Computed values

Within r2SCAN, the (10$\bar{1}$2) Zr$_5$Ge$_4$ surface in P6$_3$/mcm is found to have a surface energy per unit area of 1.77 J/m2. The (110) surface of Na2NiO3 in C2/m (no spin) was studied in r2SCAN, where its surface energy per unit area equals 1.09 J/m2. Within r2SCAN, the (110) surface of HoIn in Pm-3m is found to have a surface energy per unit area of 0.96 J/m2. Within r2SCAN, the (012) Ni$_6$MoHf surface in Pmm2 (spin-unpolarized) is found to have a surface energy per unit area of 2.51 J/m2. the (31$\bar{1}$) Ga$_3$ZnZr$_2$ surface in Cm was studied in r2SCAN, where its surface energy per unit area equals 1.48 J/m2. the (011) GaZn$_3$AgS$_5$ surface in P1 was studied in r2SCAN, where its surface energy per unit area equals 0.38 J/m2. the (301) WTa$_8$ surface in I4/mmm was studied in r2SCAN+rVV10, where its surface energy per unit area equals 2.96 J/m2. Within r2SCAN+rVV10, the (311) Tc$_2$HfSb surface in Fm$\bar{3}$m (same orientation, cut at a different position) is found to have a surface energy per unit area of 2.62 J/m2. Within r2SCAN, the (010) RhSbAs surface in P2$_1$/c is found to have a surface energy per unit area of 1.13 J/m2. Within r2SCAN, the (001) GaZr$_3$C surface in Cmcm is found to have a surface energy per unit area of 2.04 J/m2. the (021) PtY$_4$S$_2$ surface in Cmcm was studied in r2SCAN, where its surface energy per unit area equals 1.01 J/m2. the (111) Pt$_4$Mg$_8$B surface in Fd$\bar{3}$m was studied in r2SCAN, where its surface energy per unit area equals 1.10 J/m2. Within r2SCAN, the (01$\bar{1}$2) Mo$_6$CaS$_8$ surface in R$\bar{3}$ is found to have a surface energy per unit area of 0.62 J/m2. Within r2SCAN+rVV10, the (010) In$_7$SbSe$_{20}$ surface in Cm is found to have a surface energy per unit area of 0.47 J/m2. Within r2SCAN, the (001) Al$_4$RhSm$_2$Ge$_2$ surface in I4/mmm is found to have a surface energy per unit area of 0.93 J/m2. Within PBEsol, the (123) RhRu$_6$Ta$_5$ surface in Immm is found to have a surface energy per unit area of 2.59 J/m2. Within r2SCAN, the (11-21) surface of GdNi2Zn3 in P6/mmm is found to have a surface energy per unit area of 1.47 J/m2. Within LDA, the (130) TiGeSi surface in C2/c is found to have a surface energy per unit area of 1.81 J/m2. the (111) CrBaTeO$_6$ surface in C2 was studied in r2SCAN (remark: may be polar), where its surface energy per unit area equals 0.68 J/m2. The (221) surface of Ti6ZnGa in Pm-3 was studied in r2SCAN, where its surface energy per unit area equals 2.06 J/m2. the (20$\bar{1}$) Sn$_2$Cu$_5$Te$_7$ surface in C2 was studied in r2SCAN, where its surface energy per unit area equals 0.40 J/m2. Within r2SCAN, the (310) Fe$_4$MnSiB$_2$ surface in I4/mcm is found to have a surface energy per unit area of 2.45 J/m2. the (210) SnPbTe$_2$ surface in P4/mmm was studied in r2SCAN+rVV10, where its surface energy per unit area equals 0.38 J/m2. the (021) Sc$_6$O$_5$ surface in C2/m was studied in r2SCAN, where its surface energy per unit area equals 1.39 J/m2.